[B2GP-PLYP-D3(BJ)//ωB97X-D3(BJ)] electron-impact ion-pair formation from gas-phase NbOBr3 giving NbBr3⁺ and O⁻ (remark: not checked against measurements): 0 K thermochemical threshold energy = 13.99 eV
[B2GP-PLYP-D3(BJ)//ωB97X-D3(BJ)] gas-phase dissociative ionization e⁻ + Ta(NEtMe) → Ta⁺ + NEtMe + 2 e⁻ (remark: not checked against measurements; spin-contaminated; an atom's spin-orbit lowering may be too small): 0 K thermochemical threshold energy = 11.20 eV
[r2SCAN-D4//ωB97X-D3(BJ)] gas-phase dissociative ionization e⁻ + SnMe3(dmp) → SnMe2(dmp)⁺ + CH3 + 2 e⁻, dmp: 3-dimethylaminopropyl (remark: not checked against measurements): 0 K thermochemical threshold energy = 7.16 eV
[CCSD(T)//ωB97X-D3(BJ)] the gas-phase ion-pair formation e⁻ + Mo(O)EtCl → MoEtCl⁺ + O⁻ + e⁻ (remark: not checked against measurements; some of this molecule's thresholds have a large triples correction; a ground state's spin is unsure): 0 K thermochemical threshold energy = 12.85 eV
[r2SCAN-D4//ωB97X-D3(BJ)] gas-phase dissociative electron attachment e⁻ + BCl(NEt2) → BCl + NEt2⁻ (remark: not checked against measurements): 0 K thermochemical threshold energy = 3.21 eV
[ωB97M-V//ωB97X-D3(BJ)] gas-phase reaction e + HSO2 → S(O)H + O⁺ + 2e (remark: not checked against measurements): 0 K thermochemical threshold energy = 17.52 eV
[PBE0-D3(BJ)//ωB97X-D3(BJ)] gas-phase reaction e + HfH3Cl → HfH3 + Cl⁺ + 2e (remark: not checked against measurements): 0 K thermochemical threshold energy = 18.51 eV
[PBE0-D3(BJ)//ωB97X-D3(BJ)] gas-phase dissociative electron attachment e⁻ + InMe(OMe)2 → InMe(OMe) + OCH3⁻ (remark: not checked against measurements): 0 K thermochemical threshold energy = 1.48 eV
[ωB97M-V//ωB97X-D3(BJ)] gas-phase ion-pair formation e⁻ + SnMe3Br → SnMe2Br⁺ + CH3⁻ + e⁻ (remark: not checked against measurements): 0 K thermochemical threshold energy = 9.79 eV
[B2GP-PLYP-D3(BJ)//ωB97X-D3(BJ)] gas-phase dissociative ionization e⁻ + InMe(OMe)2 → InMe(OMe)⁺ + OCH3 + 2 e⁻ (remark: not checked against measurements): 0 K thermochemical threshold energy = 9.62 eV
[B2GP-PLYP-D3(BJ)//ωB97X-D3(BJ)] gas-phase ion-pair formation e⁻ + BBr3(thf) → BBr3⁻ + THF⁺ + e⁻, thf: tetrahydrofuran (remark: not checked against measurements): 0 K thermochemical threshold energy = 9.33 eV
[CCSD(T)//ωB97X-D3(BJ)] gas-phase ion-pair formation e⁻ + SiMe(CF3) → Si(CF3)⁺ (rearranged) + CH3⁻ + e⁻ (remark: not checked against measurements): 0 K thermochemical threshold energy = 9.79 eV
[r2SCAN-D4//ωB97X-D3(BJ)] gas-phase dissociative electron attachment e⁻ + GaMe2(NH3) → GaMe2⁻ + NH3 (remark: not checked against measurements): 0 K thermochemical threshold energy = -0.29 eV
[B2GP-PLYP-D3(BJ)//ωB97X-D3(BJ)] gas-phase dissociative ionization e⁻ + AlH(OEt) → AlH + OEt⁺ (rearranged) + 2 e⁻ (remark: not checked against measurements): 0 K thermochemical threshold energy = 9.78 eV
[ωB97M-V//ωB97X-D3(BJ)] gas-phase dissociative electron attachment e⁻ + Fe(CO)3(SMe2) → Fe(CO)3⁻ + Me2S (remark: not checked against measurements; a ground state's spin is unsure): 0 K thermochemical threshold energy = -0.15 eV
[ωB97M-V//ωB97X-D3(BJ)] dissociative attachment of a free electron to OsF4 (gas phase, products OsF3⁻ and F) (remark: not checked against measurements; a ground state's spin is unsure): 0 K thermochemical threshold energy = 1.57 eV